Calculated properties

We ran DD-r2SCAN on C<sub>O</sub> in monoclinic hafnium oxide (P2<sub>1</sub>/c) (on the O site with 4 Hf neighbours at a mean 2.20 Å, net spin 0 μB at charge 0 and 1 μB at charge -1) (remark: one charge is never the lowest (negative U)) and found that its (0/−1) acceptor level above the valence band is 3.14 eV and its (0/−1) acceptor level below the conduction band is 3.44 eV.

We ran r2SCAN+rVV10 on Cr on Mo's site beside an adatom of H in free-standing monolayer 2H-MoS2 (remark: such values missed their lab check) and found that its (+1/0) donor level above the valence band is 0.31 eV, its (+1/0) donor level below the conduction band is 1.46 eV, its vacuum-referenced (+1/0) charge transition level is -5.85 eV, its (0/−1) acceptor level above the valence band is 1.64 eV, its (0/−1) acceptor level below the conduction band is 0.13 eV and its vacuum-referenced (0/-1) charge transition level is -4.52 eV.

Experimentally, SiC (3C, F-43m) has a defect level above the valence band of 200 meV (for Al, acceptor, approximate value, Hall effect). We ran HSE06 on Al<sub>Si</sub> in beta-silicon carbide (in its lowest form at each charge) (remark: not checked against measurements) and found that its (0/−1) acceptor level above the valence band is 0.21 eV, its pressure coefficient of ε(0/-1) − E<sub>V</sub> is 1 meV/GPa and its linear pressure coefficient of E<sub>CBM</sub> − ε(0/-1) is -3 meV/GPa.

We ran G0W0 from r2SCAN + r2SCAN relaxation energies on C<sub>Y</sub> in YAG (YAG) (Ia-3d) (remark: the host's gap may be too narrow; not converged with the cell's size; not checked against measurements) and found that its (+1/0) donor level above the valence band is 4.04 eV, its (0/−1) acceptor level above the valence band is 4.44 eV and its (−1/−2) double acceptor level above the valence band is 5.83 eV.

When the V<sub>Mg</sub>–V<sub>O</sub> pair in rock-salt magnesium oxide (in its lowest form at each charge) is calculated with r2SCAN (remark: not checked against measurements), the (0/−1) acceptor level above the valence band is 3.00 eV, the pressure coefficient of ε(0/-1) − E<sub>V</sub> is -4 meV/GPa and the linear pressure coefficient of E<sub>CBM</sub> − ε(0/-1) is 66 meV/GPa.

When C on O's site in ZrO2 (Pca21) (on the 4a site with 3 Zr + 1 O neighbours at a mean 2.23 Å) is calculated with r2SCAN with HSE06 band edges (remark: a charge may not be stable; the host's gap may be too narrow), the (+3/+2) triple donor level above the valence band is 2.78 eV, the (+3/+2) triple donor level below the conduction band is 2.72 eV, the (+2/+1) double donor level above the valence band is 2.95 eV and the (+2/+1) double donor level below the conduction band is 2.54 eV.

When Hf<sub>W</sub> in tungstenite (tungsten disulfide) (P6<sub>3</sub>/mmc) is calculated with HSE06 (remark: spin-orbit coupling matters here, and is left out; less sure for a partly filled d or f shell), the (0/−1) acceptor level above the valence band is 0.22 eV, the (0/−1) acceptor level below the conduction band is 1.37 eV, the (−1/−2) double acceptor level above the valence band is 0.77 eV and the (−1/−2) double acceptor level below the conduction band is 0.82 eV.

When Rh on In's site in ZnInGaO4 (R3m) is calculated with DD-RSH-CAM (remark: less sure for a partly filled d or f shell; the host's gap may be too wide), the (+2/+1) double donor level above the valence band is 0.91 eV, the (+2/+1) double donor level below the conduction band is 3.56 eV, the (+1/0) donor level above the valence band is 2.00 eV and the (+1/0) donor level below the conduction band is 2.47 eV.

We ran r2SCAN on Nb<sub>Al</sub> in sapphire (alumina) (in its lowest form at each charge) (remark: not checked against measurements) and found that its (+2/+1) double donor level above the valence band is 2.92 eV, its pressure coefficient of ε(+2/+1) − E<sub>V</sub> is -2 meV/GPa and its linear pressure coefficient of E<sub>CBM</sub> − ε(+2/+1) is 52 meV/GPa.

We ran HSE06 on Cu<sub>Ti</sub> in tetragonal lead titanate (P4mm) (remark: less sure for a partly filled d or f shell; the host's gap is unsure; this method missed its lab check) and found that its (−1/−2) double acceptor level above the valence band is 0.20 eV, its (−1/−2) double acceptor level below the conduction band is 2.94 eV, its (−2/−3) triple acceptor level above the valence band is 2.31 eV and its (−2/−3) triple acceptor level below the conduction band is 0.84 eV.

We ran DD-RSH-CAM on Ce<sub>Li</sub> in trigonal lithium niobate (remark: less sure for a partly filled d or f shell; not checked against measurements) and found that its (+3/+2) triple donor level above the valence band is 3.75 eV, its (+3/+2) triple donor level below the conduction band is 2.54 eV, its (+2/+1) double donor level above the valence band is 5.11 eV and its (+2/+1) double donor level below the conduction band is 1.19 eV.

When the Si<sub>In</sub>–V<sub>Ga</sub> pair in CuAu-I ordered In<sub>0.5</sub>Ga<sub>0.5</sub>As (an ordered alloy, in its lowest form at each charge) is calculated with HSEsol (remark: not checked against measurements), the (−1/−2) double acceptor level above the valence band is 0.34 eV, the pressure coefficient of ε(-1/-2) − E<sub>V</sub> is -1 meV/GPa and the linear pressure coefficient of E<sub>CBM</sub> − ε(-1/-2) is 97 meV/GPa.